Calculated properties

PBEsol gives tetragonal BaO₂ [I4/mmm, no. 139] (remark: doubtful: it relaxed to a cell whose proportions differ from the given one's by over 8%) a hole effective mass (harmonic mean over directions) of 2.812 m₀.
r2SCAN gives ZrTiSi₂O₈ [I4̄m2, no. 119] (SL with (m, n) = (1, 1)) a hole effective mass (harmonic mean over directions) of 2.154 m₀.
mTASK gives Al₂SeSBrCl [Pm, no. 6] (SL with (m, n) = (2, 2)) a hole effective mass (harmonic mean over directions) of 1.333 m₀ and an optical transition energy (median) of 10.01 eV.
r2SCAN predicts that BaSrSn₂N₄ [P222₁, no. 17] (SL with (m, n) = (2, 2)) has a hole effective mass (harmonic mean over directions) of 1.119 m₀.
r2SCAN predicts that Sc₃InS₆ [R3, no. 146] has a hole effective mass (harmonic mean over directions) of 0.537 m₀.
HSE06 predicts that Ba₂AlGaSn₂H₂ [P3m1, no. 156] (SL with (m, n) = (1, 1)) (remark: doubtful: two programs disagree under PBEsol) has a hole effective mass (harmonic mean over directions) of 0.136 m₀.
r2SCAN predicts that ordered AlSb₀.₅As₀.₅ [Cmmm, no. 65] (SL with (m, n) = (1, 1)) has a hole effective mass (harmonic mean over directions) of 0.360 m₀ and an optical transition energy (median) of 4.341 eV.
TM predicts that CsGeClBr₂ [P4mm, no. 99] has a hole effective mass (harmonic mean over directions) of 0.074 m₀.
r2SCAN predicts that Cu₄Ge₂TeSSe₄ [Cm, no. 8] (SL with (m, n) = (1, 1)) (remark: doubtful: the gap is so narrow that the bands may be inverted) has a hole effective mass (harmonic mean over directions) of 0.622 m₀.
HSEsol predicts that Li₃AgH₄Se₂S₂ [P2, no. 3] (SL with (m, n) = (2, 2)) (remark: doubtful) has a hole effective mass (harmonic mean over directions) of 0.828 m₀.
HSE06 predicts that CsRbAg₂Cd₂Se₄ [P4̄m2, no. 115] (SL with (m, n) = (2, 2)) has a hole effective mass (harmonic mean over directions) of 0.877 m₀.
HLE17 gives YScTa₂Ir₄Sb₄ [Pm, no. 6] (SL with (m, n) = (1, 1)) (remark: doubtful: the result may have an error that comes from the set-up or the analysis) a hole effective mass (harmonic mean over directions) of 0.499 m₀.
vdW-DF2 predicts that FrCsPtH₂ [I4mm, no. 107] (SL with (m, n) = (3, 3)) (remark: doubtful) has a hole effective mass (harmonic mean over directions) of 3.058 m₀.
PBEsol gives Lu₂TaNbO₈ [P1̄, no. 2] (SL with (m, n) = (2, 2)) a hole effective mass (harmonic mean over directions) of 1.757 m₀, a Hill-averaged shear modulus GH of 73.98 GPa, a VRH-averaged elastic modulus E of 193.6 GPa, a Poisson's ratio (Hill) of 0.308, a polycrystalline longitudinal elastic wave velocity vl of 5.478 km/s and a polycrystalline transverse sound velocity of 2.884 km/s.
r2SCAN gives Mg₂Cd₂Hg₂S₄TeSe [Cm, no. 8] (SL with (m, n) = (2, 2)) a hole effective mass (harmonic mean over directions) of 0.352 m₀.
Experiment gives SrO (Fm-3m) a shear modulus of 59 GPa (cubic, 293 K, polycrystal average from single-crystal data), a Young's modulus of 143 GPa (cubic, 293 K, polycrystal average from single-crystal data), a C11 of 172.6 GPa (single crystal, 200 K), a C12 of 43.5 GPa (cubic, single crystal, 300 K) and a C44 of 58 GPa. PBEsol predicts that NaCl-type SrO has a hole effective mass (harmonic mean over directions) of 0.802 m₀, a Hill-averaged shear modulus GH of 59.48 GPa, a VRH-averaged elastic modulus E of 147.3 GPa, a C11 of 185.6 GPa, a C12 of 47.96 GPa and a C44 of 53.95 GPa.
HSE06 predicts that TiGaRuIr [R-3m] (2 + 2 superlattice) has a hole effective mass (harmonic mean over directions) of 0.367 m₀.
r2SCAN+D3(BJ) predicts that In₂SeSH₂ [Pm, no. 6] (SL with (m, n) = (2, 2)) has a hole effective mass (harmonic mean over directions) of 2.498 m₀.
LDA gives SnPbBi2O4Cl2 [Amm2] (remark: doubtful) a hole effective mass (harmonic mean over directions) of 0.907 m₀.
LDA gives ordered ZnSe₀.₅S₀.₅ [P4̄m2, no. 115] (SL with (m, n) = (3, 3)) a hole effective mass (harmonic mean over directions) of 0.277 m₀.
r2SCAN+rVV10 predicts that ZrSnPt₂S₂Se₆ [Pm, no. 6] (SL with (m, n) = (1, 1)) has a hole effective mass (harmonic mean over directions) of 0.583 m₀.
LDA gives MgSiO₃ post-perovskite (remark: doubtful) a hole effective mass (harmonic mean over directions) of 1.136 m₀.
HSE06 gives Cu₂C₂N₂SeS [P3m1, no. 156] (SL with (m, n) = (1, 1)) a hole effective mass (harmonic mean over directions) of 0.629 m₀.
PBEsol predicts that Zn₄SSeTe₂ [I4̄, no. 82] has a hole effective mass (harmonic mean over directions) of 0.253 m₀.